First-principles data

According to r2SCAN+rVV10, from the Fermi surface, Nb5Te4 in I4/m has a direction-averaged plasma frequency of 2.79 eV.

According to rev-vdW-DF2, PbNbS2 in P63/mmc has a volume of 22 A^3/atom.

At the DFT-LDA level, ScCrC2 in No. 194 shows a magnetization M of 0.0 μ_B/atom.

At the r2SCAN+rVV10 level, KSbCl6 in No. 15 shows a density of 2.92 g/cm^3, an energy above the convex hull of competing phases of -82 meV/atom and a cohesive energy per atom of 2.79 eV per atom.

At the r2SCAN meta-GGA level, lithium tetraborate in No. 110 shows a density of 2.41 g/cm^3, an energy above the convex hull of competing phases of 1 meV/atom and a cohesive energy per atom of 6.27 eV per atom. Experimentally, it has a density of 2.437 g/cm³ (diomignite, calculated from X-ray cell).

At the HSE06 hybrid DFT level, β-strontium cyanamide in No. 166 shows a computed minimum direct band gap of 5.37 eV.

At the r2SCAN+rVV10 level, PbGeTeO6 in P312 shows a magnetization M of 0.0 μ_B/atom.

At the r2SCAN+rVV10 level, Cs2SrBr4 in No. 122 shows a wavenumber of the softest optical phonon of -38 cm⁻¹ and a frequency of the highest phonon mode of 162 cm⁻¹.

According to r2SCAN+rVV10, KPd2Te3 in No. 166 has a formation energy per atom of -0.6 eV per atom.

According to HSE06 hybrid DFT, KVMoO6 in No. 62 has a computed band gap E_g of 4.4 eV.

At the HSE06 hybrid DFT level, RbAsSe2 in No. 12 shows a computed band gap E_g of 1.5 eV.

According to r2SCAN meta-GGA, ReSeS in F-43m has a density of 8.66 g/cm^3, an energy above the convex hull of competing phases of 7 meV/atom and a cohesive energy per atom of 4.91 eV per atom.

At the r2SCAN+rVV10 level, Li2SnGeS4 in No. 40 shows a density of 3.33 g/cm^3, an energy above the convex hull of competing phases of 19 meV/atom and a cohesive energy per atom of 3.77 eV per atom.

At the r2SCAN+rVV10, from the Fermi surface level, Mo2PoSe4 in P-3m1 shows a direction-averaged plasma frequency of 4.21 eV.

At the r2SCAN meta-GGA level, Rh2CoSn in No. 139 shows a volume of 15 A^3/atom.

According to GGA-PBEsol, V2Pd in No. 69 has a density of 8.56 g/cm^3 and a total density of states (TDOS) at E_F of 1.00 per eV per atom.